[HSE06-D3(BJ)//r2SCAN+rVV10 with a ωB97M-V cluster correction] amorphous SiO2 with 1.4 free OH per nm², etch step (*O)2Si(OH)2 + H2O(g) → (*O)Si(OH)3 + *OH (H2O breaking the Si-O back bond; once the site has reacted with 1 H2O), at the Si that starts bonded to O at 1.61, O at 1.62, O at 1.63 and O at 1.63 Å, whose 1.63 Å bond breaks, 1.45 nm² cell (remark: not checked against measurements; one patch of a glass that a learned potential made; one site of one small amorphous model; the surface is metastable, as it has a lower form): E_ads of the reactant (negative if bound) = -0.59 eV, product energy relative to the separated reactants = -0.19 eV
[harmonic transition-state theory on rev-vdW-DF2] surface reaction SiH₄* → SiH₃* + H* on the (111) face of NiSi with mixed Ni–Si termination and 1.9 preadsorbed OCH(CH3)CH2N(CH3)2 per nm², 1.54 nm² cell, dmap: 1-dimethylamino-2-propoxide (remark: this method missed its lab check on clean surfaces' barriers; an adsorbed state may be short-lived; the layer has a lower arrangement that the search missed): log₁₀ of the forward rate constant k_f (s⁻¹) at 200 °C = 7.8, log₁₀ of the forward rate constant k_f (s⁻¹) at 300 °C = 8.6, log₁₀ of the forward rate constant k_f (s⁻¹) at 400 °C = 9.2